Computed values

We ran HSE06 on a Mg_In-F_i pair in c-In2O3 (charge -1, spin 1/2, on the In site with 6 O at a mean 2.18 Å, about C1 symmetry, nucleus: O with 1 Mg at 2.01 Å and 2 In at 2.18 to 2.26 Å, with the most spin) (remark: a lower, rearranged state exists) and found that its ¹⁷O A_iso is -49.7 MHz, its A_dip(¹⁷O) (A∥ = A_iso + 2A_dip) is -131 MHz, its ¹⁷O quadrupole coupling constant is -14.1 MHz, its EFG asymmetry parameter η is 0.08, its net spin within the atom's Voronoi cell is 0.878 electrons and its atomic s spin population ρs (PAW sphere) is 0.013 electrons. When Zn interstitial migration in wurtzite BeO (path: the lowest for long-range travel within one plane, charge +2) is calculated with HSE06 (remark: not checked against measurements), the lowest principal component of the activation elastic dipole tensor, transition state minus the orientation average of the ground state (positive if the crystal expands) is -1.3 eV, the middle principal value of the elastic dipole difference between the transition state and the orientational average of the ground state, positive for expansion is 0.7 eV and the highest principal value of the activation elastic dipole tensor (saddle point minus orientation-averaged ground state, positive for expansion) is 3.6 eV. When O-deficient site (V_O) with added S close to the a-HfO2/a-InGaZnO4 interface (z = 0.0 Å into amorphous HfO2, with z = 0 at interface 1) is calculated with HSE06 (remark: one site in one model; this method missed its lab check), the isotropic 33S hyperfine splitting constant of the atom bearing the most spin density, in the +1 charge state is 16.5 MHz. When a surface Pd atom (bonded to H and 9 Pd, and to Ge of the adsorbate; 0.1 Å above the adsorbate-free surface's top heavy atom; one of 3 alike) beside reacted GeH4 (split into GeH (on Pd) and 3 × H (on Pd)) on bare Pd(111) (coverage 0.95 per nm²) is calculated with r2SCAN+rVV10 (remark: other products may be lower), the length of the Pd–H bond is 1.83 Å, the minimum Pd–Pd bond length is 2.75 Å, the longest Pd–Pd bond length is 2.82 Å and the Pd–Ge bond length to the adsorbate is 2.34 Å. When wurtzite Al0.67Sc0.33N co-doped with Zn (8.33% of cation sites) and Si (8.33% of cation sites) (zero external stress, single Al24Sc16Si4Zn4N48 SQS cell, concerted ferroelectric switching via layered hexagonal geometry) is calculated with r2SCAN+rVV10, the mean anion displacement relative to the cations is 1.071 Å and the average effective charge carried by an anion during switching is -3.02 e. We ran r²SCAN on an O atom (neighbours Ga at 1.78 Å (which has 4 O), Zn at 1.95 Å (5 O), Zn at 1.97 Å (4 O); 3.54 Å from the defect) at an O vacancy (charge 0; the missing O was bonded to 3 Ga and 1 Zn; nearest metals Ga at 1.6 Å, Ga at 1.8 Å, Ga at 2.1 Å, Zn at 2.7 Å and Ga at 3.5 Å) in amorphous ternary oxide containing gallium and zinc in a mole ratio of 5 to 1 (remark: such values missed their lab check; a learned potential made the glass) and found that its ¹⁷O NMR quadrupolar coupling parameter C_Q is -4.91 MHz and its EFG asymmetry parameter η is 0.88. When wurtzite ZnO co-doped with Li (8.33% of cation sites) and Y (8.33% of cation sites) (relaxed lattice parameters and positions (zero stress), one Zn40Li4Y4O48 SQS, no configurational averaging) is calculated with r2SCAN+rVV10 (remark: not checked against measurements), the c-axis longitudinal speed of sound under open-circuit conditions is 5.87 km s⁻¹. When N diffusion along the Ir(111)/Ta-terminated WC-type TaN(0001) coincidence interface (16:13 heterointerface supercell, azimuthal angle 13.9°, misfit strain of 2.7% and 2.7% accommodated in TaN) is calculated with r²SCAN (remark: this method missed its lab check; an idealized interface), the Em of interstitial N along [-101] is 1.86 eV and the Em of interstitial N along [1-21] is 1.86 eV. When (100) cleavage through a layer of interstitial H in Ga2O3 (No. 12) (β-gallia-type structure, axes b < c < a, β = 104°, 11.29 H per nm² or 2 per primitive cell of the plane, neutral cell, cut between atomic planes 1.83 Å apart, with O outermost on both sides, with H in the crystal before cleaving) is calculated with r²SCAN (remark: the guests' form in the crystal is probably only metastable), the Bader charge on H (lower of 2 distinct values) is -0.14 e, the higher of the 2 different partial charges on hydrogen from Bader analysis is 0.12 e, the shortest H-H interatomic distance is 0.740 Å and the out-of-plane expansion at the sheet is 0.35 Å. When a surface Mg atom (bonded to 5 O, and to N of the adsorbate; 0.1 Å above the adsorbate-free surface's top heavy atom; Mg-O 2.03 to 2.31 Å, Mg-adsorbate N 2.45 Å) beside intact adsorbed W(NtBu)2(NMe2)2 on clean MgO(100) slab (0.57 nm⁻² coverage) is calculated with r2SCAN ΔSCF on r2SCAN+rVV10 geometries (remark: its lab check passed, but had no case like this), the Mg 2p3/2 core-level shift with respect to the substrate line is 0.63 eV, the initial-state term of ΔEB(Mg 2p3/2) relative to the substrate line is 0.61 eV and the final-state term of ΔEB(Mg 2p3/2) relative to the substrate peak is 0.02 eV. When a Cl atom (in Cl4Ta; bonded to Ta, and to Hf of the surface; Cl-Ta 2.44 Å, Cl-surface Hf 2.81 Å) of the adsorbed product of the step O-H* + TaCl5 → O-TaCl4* + HCl on hydroxylated monoclinic HfO2(-111), with 2.3 terminal OH and 2.3 bridging OH per nm² (coverage 0.76 per nm²) is calculated with PBEsol ΔSCF on r2SCAN+rVV10 geometries (remark: not checked against measurements; the product may have lower forms), the Cl 2p3/2 core-level shift vs. the mean of the 5 Cl atoms bonded to Ta in gas-phase TaCl5 is -2.24 eV. When a C_Si-Ti_Si pair in 4H-CSi (4H polytype, charge -1, spin 1/2, on the quasi-cubic site of Si and the quasi-cubic site of Si, about C1 symmetry, nucleus: Si with 4 C at 1.84 to 1.91 Å, 3.01 Å from the atom with the most spin) is calculated with HSE06, the net spin within the atom's Voronoi cell is 0.008 electrons, the atomic s spin population ρs (PAW sphere) is 0.001 electrons and the d contribution to the site's PAW-sphere spin magnetisation is 0.001 electrons. We ran optB86b-vdW on r2SCAN geometries on vacancy-assisted Mn migration in NTa (No. 189) (substitutional on the Ta site, paired with V_Ta) (remark: not checked against measurements; may not be converged with the cell's size) and found that its solute–vacancy binding enthalpy at 0 K (positive when the pair is bound) is -0.32 eV. We ran HSE06 on a V_N–F complex near the Si3N4/polar GaN interface (3.9 Å inside GaN from interface 1, Si3N4/GaN on the (0001) Ga face) (remark: one site in one model; not checked against measurements) and found that its binding energy of F relative to a free F atom (positive if bound), charge state +2 before and after binding is 6.20 eV, its binding energy of F relative to a free F atom (positive if bound), charge state +1 before and after binding is 3.95 eV, its binding energy of F relative to a free F atom (positive if bound), charge state 0 before and after binding is 4.38 eV, its binding energy relative to an isolated F atom (positive if bound) with the Fermi level at the valence band maximum of GaN is 5.68 eV, its energy cost of removing the bound F as a free atom with EF at mid-gap of GaN is 5.01 eV and its energy released on binding a free F atom with the Fermi level at the bottom of the GaN conduction band is 4.27 eV. When the band of the bend of OH bonded to two Zn (mixed with the bend of OH bonded to Ga; bend of OH bonded to Al and In; the higher in wavenumber of 2 such; one mode per cell) at the reacting site before the step O-H* + O-AlCl2* → (O)2AlCl* + HCl (earlier: AlCl3 monomer binds at O-H and loses Cl as HCl) on amorphous InGaZnO4 with 6.9 OH per nm² (1.2 nm² cell) is calculated with GGA-PBEsol (remark: such values missed their lab check in r2SCAN+rVV10; one small patch, and a learned potential made the glass; other bonds also changed, which the equation doesn't show), the harmonic wavenumber is 894 cm-1. When the dissociation of adsorbed MoO2Cl2 into adsorbed MoO2Cl and Cl on the Mo-covered, Si-terminated Mo3Si(110) surface (17.7 Mo nm⁻²) (cell cross-section 1.35 nm^2) is calculated with r2SCAN+rVV10//rev-vdW-DF2 (remark: the same calculation in rev-vdW-DF2 missed its lab check on clean surfaces' barriers), the apparent activation barrier, referenced to the gas-phase reactant is -8.05 eV. We ran DD-PBE0 on HSE06 geometries on a P_Si-V_O pair in zircon (O4SiZr) (charge 0, spin 1/2, about Cs symmetry, nucleus: Zr with 7 O at 2.12 to 2.28 Å, 3.67 Å from the atom with the most spin) (remark: hardly checked against measurements for such a metal; much of the isotropic part may be the PAW potential's error; the isotropic part is numerically unsure by about 3 MHz; the orbital term is left out, and may be large; the isotropic part lacks core polarization) and found that its ⁹¹Zr isotropic hyperfine coupling constant is 7.62 MHz. When an O atom (bonded to 1 Ga and 3 Zn; 2.75 Å from the defect) at an O vacancy (charge 0; the missing O was bonded to 2 Ga and 1 Zn; nearest metals Zn at 1.5 Å, Ga at 1.8 Å, Ga at 2.1 Å, Zn at 3.1 Å and Zn at 3.3 Å) in amorphous In-Ga-Zn oxide (In:Ga:Zn = 1:1:2) is calculated with HSE06 on r2SCAN geometries (remark: such values missed their lab check; a learned potential made the glass; includes a lasting rearrangement of the glass; the sign means little, as η is near 1), the ¹⁷O NMR quadrupolar coupling parameter C_Q is -2.97 MHz. When the reaction SiHMe3 → SiMe3* + H* (dissociative adsorption) on adsorbate-free Ta(110) (periodic surface cell, 1.23 nm²) is calculated with r2SCAN+rVV10 (remark: not checked against measurements), the overall reaction energy, from the separated reactants to the product is -2.35 eV and the reaction energy ΔE, separated reactants → product, at the most favorable site found is -2.54 eV. We ran RPBE on r2SCAN geometries on vacancy-assisted Be migration in Al3Ru2 (No. 139) (substitutional on the Ru site, paired with a Ru vacancy, chemical potentials limited by the elemental phases or spontaneous vacancy formation, competing compounds neglected) (remark: the same calculation in r2SCAN missed its lab check; diffusion in real samples may be far faster) and found that its diffusion activation energy at the equilibrium vacancy concentration under Ru-rich conditions is 4.83 eV and its diffusion activation energy at the equilibrium vacancy concentration under Al-rich conditions is 3.15 eV. When an O atom (bonded to 1 In and 2 Ga at 1.84 to 2.08 Å) in In-Ga-Zn oxide (amorphous, 4:1:1 metal atomic ratio) (no defects, quench #5) is calculated with r²SCAN (remark: such values missed their lab check; a learned potential made the glass), the ¹⁷O NMR quadrupolar coupling parameter C_Q is 4.50 MHz and the EFG asymmetry parameter η is 0.58. When gaseous Nb(O)Et3 (name: triethyloxoniobium) is calculated with ωB97M-V//ωB97X-D3(BJ), the Nb 4d component of the MO hosting the attached electron after geometry relaxation of the anion is 82 %, the H 1s component of the MO hosting the attached electron after geometry relaxation of the anion is 5 %, the C 2p component of the MO hosting the attached electron after geometry relaxation of the anion is 5 % and the RMS orbital radius of the additional electron in the relaxed negative ion is 1.6 Å. When NH2 adsorbed on Si(100)-(2×1), with one Br on each dimer atom (coverage 0.85 per nm², intact) is calculated with r2SCAN+rVV10 (remark: at best metastable, as a reacted form is lower in r2SCAN+rVV10; a bond of the surface opens), the energy cost of deforming the surface to its adsorbed geometry is 2.52 eV, the adsorbate distortion energy is 0.01 eV, the interaction energy of adsorbate and substrate frozen in their adsorbed geometries is -4.02 eV, the non-local van der Waals contribution to the adsorption energy is -0.19 eV, the ΔZPE of adsorption is 0.20 eV and the highest harmonic wavenumber of the adsorbate is 3524 cm-1. When a surface Al atom (bonded to 6 Al, and to F of the adsorbate; 0.4 Å above the adsorbate-free surface's top heavy atom; one of 2 alike) beside reacted XeF2 (split into Xe (with no bond to the surface) and 2 × F (on Al)) on adsorbate-free Al(111) (0.91 nm⁻² coverage) is calculated with r2SCAN on r2SCAN+rVV10 geometries (remark: other products may be lower), the Bader charge on Al in the ground state is 1.03 e and the Bader charge on core-ionised Al, counting the hole's positive charge is -0.14 e.